First-principles data

## monoclinic sodium hexafluoroferrate, V_Fe (q = 0), 40 atoms per supercell, pure elements as reference
r2SCAN+rVV10 results
remark: doubtful: it includes the strain energy of another functional's geometry
E_f: 11.9 eV

## Bi1 Ir1 Sc1 (110) [#216], 9.0 Å thick film
r2SCAN results
mean nearest-neighbour distance: 2.653 Å
distance between the top and bottom atomic planes of the slab: 7.189 Å
min. internuclear distance: 2.533 Å

## Ag4CuIn [P3m1], (11-20) surface, 8.8 Å film
MACE-MPA-0 (machine-learned potential) results
surface energy γ: 0.5 J/m^2

## La1 O6 Y3 [#146], V_O (q = 0) (site 2 of 2), 30 atoms per supercell, pure elements as reference
r2SCAN+D3(BJ)-ATM results
E_f: 7.0 eV

## Ag2HgGeS2Te2 [Fmm2], (110) surface, 12.0 Å film
r2SCAN results
electron affinity χ: 4.3 eV

## Li1 O2 Rb1 Zn1 (100) [#119], 7.0 Å thick film
HSE06 results
computed Eg: 3.1 eV

## Cs2 S2 Se1 [#36], O_S, 1 of 12 replaced
HSE06 results
computed largest eigenvalue gap in the neighborhood of the Fermi level: 2.024 eV
computed E_LUMO − E_HOMO: 2.024 eV

## Heusler FeCo₂In
r2SCAN results
density of states N(E) averaged over approximately EF ± 0.4 eV: 0.670 states/eV per atom
spin polarization P close to the Fermi level: -45.81 %
largest single-site spin moment (m_max): 3.029 Bohr magnetons

## S1 Sc1 Zr1 (100) [#129], 5.4 Å thick film
AM05 results
density of states N(E) averaged over approximately EF ± 0.2 eV: 0.875 states/eV per atom

## Co3CuAl2 [P4mm], (110) surface, 3.9 Å film
HSE06 results
computed Eg: 0.0 eV

## SrAu2ZnGa [I-4m2], (100) surface, 10.7 Å film
PBEsol results
surface energy γ: 1.0 J/m^2

## Cs2CdNiF6 [Fm-3m]
r2SCAN results
remark: not the ground state
unit-cell parameter a: 8.633 Å

## Hg1 S2 Te3 Zn4 (010) [#8], 8.3 Å thick film
r2SCAN results
electron affinity χ: 3.6 eV

## Ca1 O5 V2 [#11], Bi_Ca, 1 of 4 replaced
SCAN results
remark: doubtful
cell spin magnetic moment: 0.045 Bohr magnetons
largest single-site spin moment (m_max): 1.211 Bohr magnetons

## Br6 Ge1 Sn2 [#162]
LDA results
electron effective mass m*: 0.33 m₀

## Cd1 Hg4 Se2 Te3 [#22], Sb_Te (next to 4 Hg), 1 of 9 replaced
r2SCAN+D4 results
remark: doubtful: it includes the strain energy of another functional's geometry
ΔE_sub: 1.1 eV